Simulation summary

## amorphous SiO2 with 4.1 OH per nm², reaction O-H* + MoO2Cl2 → O-MoO2Cl* + HCl at a full inhibitor layer of benzoic acid (bound by PhCOOH + OH* → C7H5O2* + H2O; 3.4 per nm²), 1.45 nm² cell
optB88-vdW//r2SCAN+rVV10 results
remark: not checked against measurements; one patch of a glass that a learned potential made; the slab has a lower form
E_TS − E(separated reactants): 1.02 eV
activation barrier relative to the adsorbed state: 1.59 eV
reaction energy with the products still adsorbed, referenced to the separated reactants: 0.91 eV
reaction energy from the separated reactants to the separated products: 0.64 eV

## hydroxylated monoclinic ZrO2(-111), with 4.5 bridging OH per nm², reaction Mo(cht)(CO)3 → Mo(cht)(CO)2* + CO (Mo(cht)(CO)3 = tricarbonyl(cycloheptatriene)molybdenum), 1.33 nm² cell
ωB97M-V//r2SCAN+rVV10 results
remark: r2SCAN+rVV10 missed its lab check on barriers; the saddle may be that of another motion
E_TS − E(separated reactants): 0.78 eV

## clean Ru(0001) surface, reaction Ru(EtCp)2 → C14H17Ru* + H* (by C-H scission; Ru(EtCp)2 = bis(ethylcyclopentadienyl)ruthenium) at a full inhibitor layer of (dimethylamino)dimethyl(3,3,3-trifluoropropyl)silane (bound by SiMe2(C2H4CF3)(NMe2) → SiC7H15NF3* + ½ H2; 1.9 per nm²), less one molecule per cell,, in-plane cell area 1.57 nm²
rev-vdW-DF2//r2SCAN+rVV10 results
remark: not checked against measurements; an unconfirmed saddle
E_TS − E(separated reactants): -0.80 eV
activation barrier relative to the adsorbed state: 0.57 eV
ΔE‡ shift of the TS level by the inhibitor (inhibited − uninhibited, best site on each): 1.04 eV

## amorphous HfO2 with 6.7×10¹⁴ OH/cm², reaction Hf(NMe2)4 → HfC8H24N4(H)* (in which the surface's O-H bond parts, with what it took from the surface in brackets; Hf(NMe2)4 = tetrakis(dimethylamido)hafnium) at a full inhibitor layer of dichlorodimethylsilane (bound by SiMe2Cl2 + H* → SiC2H6Cl* + HCl; 3.3 per nm²), in-plane cell area 1.19 nm²
HSE06-D3(BJ)//r2SCAN+rVV10 results
remark: not checked against measurements; one patch of a glass that a learned potential made
E_TS − E(separated reactants): 0.06 eV
activation barrier relative to the adsorbed state: 0.85 eV
reaction energy with the products still adsorbed, referenced to the separated reactants: -0.46 eV

## clean W(110) surface, reaction Zr(NMe2)4 → Zr(NMe2)3* + NMe2* (Zr(NMe2)4 = tetrakis(dimethylamido)zirconium) at a full inhibitor layer of butanethiol (bound by BuSH → C4H9S* + ½ H2; 6.1 per nm²), less one molecule per cell,, in-plane cell area 1.48 nm²
optB88-vdW//r2SCAN+rVV10 results
remark: not checked against measurements; a surface atom is drawn up, over an unknown barrier; from a constrained structure, not a true saddle; the reference layer relaxed to a lower form
E_TS − E(separated reactants): 4.56 eV
activation barrier relative to the adsorbed state: 5.45 eV
ΔE‡ shift of the TS level by the inhibitor (inhibited − uninhibited, best site on each): 7.68 eV

## bare TiN(100) surface, reaction [C4H7O2]* + Ru(tmm)(CO)3 → [C4H7O2]Ru(tmm)(CO)2* + CO (Ru(tmm)(CO)3 = tricarbonyl(trimethylenemethane)ruthenium) at a full inhibitor layer of butanoic acid (bound by nPrCOOH → C4H7O2* + ½ H2; 5.6 per nm²), less one molecule per cell,, in-plane cell area 1.78 nm²
r2SCAN+rVV10 results
remark: not checked against measurements; from a constrained structure, not a true saddle
E_TS − E(separated reactants): 4.07 eV

## clean Cu(111) surface, reaction [C8H17O3P]H* + HfCp(NMe2)3 → [C8H17O3P]Hf(C5H5)(NMe2)2* + HNMe2 (HfCp(NMe2)3 = (cyclopentadienyl)tris(dimethylamido)hafnium) at a full inhibitor layer of octylphosphonic acid (bound by OctPO3H2 → PC8H18O3* + ½ H2; 5.4 per nm²), less one molecule per cell,, in-plane cell area 1.48 nm²
rev-vdW-DF2//r2SCAN+rVV10 results
remark: not checked against measurements; a structure isn't fully relaxed; the reference layer relaxed to a lower form; the top may be a constrained point on the way into the layer
E_TS − E(separated reactants): 3.84 eV

## amorphous-like RuO2 layer on Ru(0001) with 3.8 surface OH per nm² (modelling Ru's native oxide), reaction Ru(EtCp)2 → C14H17Ru* + H* (by C-H scission; Ru(EtCp)2 = bis(ethylcyclopentadienyl)ruthenium) at a full inhibitor layer of bis(dimethylamino)dimethylsilane (bound by SiMe2(NMe2)2 + H* → SiC4H12N* + C2H7N; 1.9 per nm²), less one molecule per cell,, in-plane cell area 1.57 nm²
optB88-vdW//r2SCAN+rVV10 results
remark: not checked against measurements; an unconfirmed saddle; its electronic state is in doubt; one patch of a glass that a learned potential made
E_TS − E(separated reactants): 0.23 eV
activation barrier relative to the adsorbed state: 1.41 eV
ΔE‡ shift of the TS level by the inhibitor (inhibited − uninhibited, best site on each): 0.75 eV

## Si(100)(2×1) saturated with one NH2/H pair per dimer (all NH2 on one side of the row), reaction Si-H* + Ru(EtCp)2 → Si-Ru(EtCp)* + EtCpH (Ru(EtCp)2 = bis(ethylcyclopentadienyl)ruthenium) at a full inhibitor layer of butanethiol (bound by BuSH + NH2* → C4H9S* + NH3; 3.4 per nm²), less one molecule per cell,, in-plane cell area 1.18 nm²
rev-vdW-DF2//r2SCAN+rVV10 results
remark: not checked against measurements; a spectator ligand has slipped on or left its metal; an unconfirmed saddle
E_TS − E(separated reactants): 1.26 eV

## clean Co(0001) surface, reaction [C3H9O3Si]* + HfCl4 → Cl* + [C3H9O3Si]HfCl3* at a full inhibitor layer of trimethoxy(propyl)silane (bound by Si(nPr)(OMe)3 → SiC6H15O3* + ½ H2; 1.4 per nm²), less one molecule per cell,, in-plane cell area 1.47 nm²
r2SCAN+rVV10 results
remark: not checked against measurements; a higher saddle may lie on the way; from a constrained structure, not a true saddle
E_TS − E(separated reactants): -2.36 eV

## AlN(0001), with NH2 on three in four of the top Al atoms and NH3 on the rest, carrying the product of Mo(MeCp)(CO)2(NO) → Mo(MeCp)(CO)(NO)* + CO, reaction Mo(MeCp)(CO)(NO)* + H2 → MoH(CO)(NO)* + MeCpH, in-plane cell area 1.00 nm²
HSE06-D3(BJ)//r2SCAN+rVV10 results
remark: not checked against measurements; the polar slab has an unscreened field; the reference surface relaxed to a lower form
E_TS − E(separated reactants): 1.33 eV
reaction energy from the separated reactants to the separated products: 1.52 eV

## native cobalt oxide, modelled as wurtzite CoO(0001) with 5.7 bridging OH/nm², reaction O-[C6H11]* + MoCl5 → O-MoCl4* + [C6H11]Cl* at a full inhibitor layer of 3-hexyne (bound by hexyne + H* → C6H11*; 2.8 per nm²), less one molecule per cell,, in-plane cell area 1.40 nm²
r2SCAN+rVV10 results
remark: not checked against measurements; an unconfirmed saddle; its electronic state is in doubt
E_TS − E(separated reactants): -0.45 eV
activation barrier relative to the adsorbed state: 2.68 eV

## Mo(110), with half a layer of O in threefold hollows (2×1), reaction Hf(NMe2)4 → HfC6H18N3* + C2H6N* (Hf(NMe2)4 = tetrakis(dimethylamido)hafnium) at a full inhibitor layer of butanethiol (bound by BuSH → C4H9S* + ½ H2; 5.0 per nm²), less one molecule per cell,, 1.82 nm² cell
optB88-vdW//r2SCAN+rVV10 results
remark: not checked against measurements; from a constrained structure, not a true saddle; the inhibitors move aside, over an unknown barrier; the reference layer relaxed to a lower form
E_TS − E(separated reactants): 2.02 eV
activation barrier relative to the adsorbed state: 2.96 eV

## amorphous Al2O3 with 7.2×10¹⁴ OH/cm², reaction C10H23OSi* + H2 → C10H24OSi + H* at a full inhibitor layer of (dimethylamino)dimethyl(octyl)silane (bound by SiMe2(nOct)(NMe2) + H* → SiC10H23* + C2H7N; 2.7 per nm²), in-plane cell area 1.11 nm²
r2SCAN+rVV10 results
remark: this method missed its lab check on layers' densities and losses; crowded by its periodic images; one patch of a glass that a learned potential made; the slab has a lower form
E_TS − E(separated reactants): 1.65 eV

## bare (010) surface plane of NiSi (Pnma indexing, shortest cell edge along b), reaction Ru(EtCp)2 → Ru(EtCp)* + EtCp* (Ru(EtCp)2 = bis(ethylcyclopentadienyl)ruthenium) at a full inhibitor layer of (dimethylamino)trimethylsilane (bound by SiMe3(NMe2) → SiC5H14N* + ½ H2; 0.9 per nm²), in-plane cell area 1.13 nm²
rev-vdW-DF2//r2SCAN+rVV10 results
remark: not checked against measurements; from a constrained structure, not a true saddle; the slab has a lower form
E_TS − E(separated reactants): 0.97 eV
activation barrier relative to the adsorbed state: 2.07 eV
ΔE‡ shift of the TS level by the inhibitor (inhibited − uninhibited, best site on each): 2.48 eV

## hydroxylated (0001) face of hexagonal La2O3 at an areal OH density of 10.0 nm⁻², reaction O-H* + Ru(EtCp)2 → O-Ru(EtCp)* + EtCpH (Ru(EtCp)2 = bis(ethylcyclopentadienyl)ruthenium) at a full inhibitor layer of aniline (bound by aniline + OH* → C6H6N* + H2O; 3.3 per nm²), in-plane cell area 1.20 nm²
rev-vdW-DF2//r2SCAN+rVV10 results
remark: not checked against measurements; from a constrained structure, not a true saddle; the slab has a lower form; the surface has many forms, and lower ones may exist
E_TS − E(separated reactants): 5.01 eV
activation barrier relative to the adsorbed state: 5.71 eV
ΔE‡ shift of the TS level by the inhibitor (inhibited − uninhibited, best site on each): 3.56 eV

## bare TiC(100) surface, reaction Hf(NMe2)4 → C8H23HfN4* + H* (by C-H scission; Hf(NMe2)4 = tetrakis(dimethylamido)hafnium) at a full inhibitor layer of butanethiol (bound by BuSH → C4H9S* + H*; 2.5 per nm²), in-plane cell area 1.21 nm²
rev-vdW-DF2//r2SCAN+rVV10 results
remark: not checked against measurements; an unconfirmed saddle
E_TS − E(separated reactants): 0.29 eV
activation barrier relative to the adsorbed state: 1.11 eV
ΔE‡ shift of the TS level by the inhibitor (inhibited − uninhibited, best site on each): 1.51 eV

## clean Rh(111) surface, reaction HfCl4 → HfCl3* + Cl* at a full inhibitor layer of butanethiol (bound by BuSH → C4H9S* + ½ H2; 7.0 per nm²), less one molecule per cell,, in-plane cell area 0.99 nm²
optB88-vdW//r2SCAN+rVV10 results
remark: not checked against measurements; its electronic state is in doubt; r2SCAN+rVV10's magnetism here may be an artefact; the inhibitors move aside, over an unknown barrier; the reference layer relaxed to a lower form; the top may be a constrained point on the way into the layer
E_TS − E(separated reactants): 2.95 eV
ΔE‡ shift of the TS level by the inhibitor (inhibited − uninhibited, best site on each): 4.85 eV